DFT results

When the reaction HCHO* → CH2* + O* on Ir(111) precovered with 1.9 (MeCp) per nm² (1.61 nm² cell) is calculated with harmonic transition-state theory on optB88-vdW//rev-vdW-DF2 (remark: the same calculation in rev-vdW-DF2 missed its lab check on clean surfaces' barriers; any barrier to entering the layer is left out), the log10 of the probability of reaction per impinging gas molecule at 300 °C, provided the layer does not block it is -4.4.
When aqueous-phase Si–Si bond scission by water (aided by NH3) in the Si(SiH3)2(OH)-SiH3 cluster model of Si (3 extra explicit H2O, [etchant] = 1 M, direct route, no adduct) is calculated with r²SCAN-D4/SMD//B3LYP-D4 (remark: this method missed its lab check), the Δ‡G at 25 °C (greatest increase from the reactants or any preceding local minimum) is 56.6 kJ mol⁻¹ and the decadic logarithm of the Eyring–Polanyi rate per bond in s⁻¹ at 25 °C with etchant at 1 mol dm⁻³ is 2.9.
We ran PBEsol on r²SCAN+rVV10 geometries on a vacuum-separated HfO2 (-111) slab containing 6 cation layers and constructed from the monoclinic structure (space group P21/c) (2 H2O on each face, 2 La_Hf + 1 V_O per 44 Å² cell, dopants in the surface cation layer) (remark: not checked against measurements; includes a lasting rearrangement of the host) and found that its La dissolution energy from hexagonal-phase La2O3, with monoclinic HfO2 as by-product is -0.174 eV per La.
When Sb_{As} in luzonite Ga0.75Al0.25As (ordered alloy, at the chemical-potential limit that minimizes the defect formation energy, μ_Sb = 0 eV and μ_As = -0.43 eV referenced to the elements) is calculated with r²SCAN with HSE06 band edges (remark: not checked against measurements), the charge-state 0 formation energy (E_F at the VB maximum) is 0.32 eV and the formation energy ΔE_f with the Fermi level at the center of the bandgap is 0.32 eV.